Calculated properties

[SevenNet-l3i5 (machine-learned potential)] Mg2LaTaO6 in R-3, rhombohedral: formation energy = -2.9 eV/atom
[PET-OMAD-S (machine-learned potential)] PdZn4 in Immm, orthorhombic: formation energy = -0.3 eV/atom
[SCAN] Ta2Mo2AgCu3 in P4mm, tetragonal (remark: doubtful: it includes the strain energy of another functional's geometry): formation energy = 0.2 eV/atom
[LDA] MgPbSSe in R3m, rhombohedral: formation energy = -0.9 eV/atom
[GGA-PBEsol] Sc2TlInSe4 in P2/m, monoclinic: formation energy = -1.2 eV/atom
[r²SCAN] LaMnAl in Imma, orthorhombic (remark: doubtful: it includes the strain energy of another functional's geometry): formation energy = -0.3 eV/atom
[GGA-PBEsol] NaSbO2 in C2/c, monoclinic: formation energy = -1.6 eV/atom
[GGA-PBEsol] CdAsP in C2, monoclinic: formation energy = -0.1 eV/atom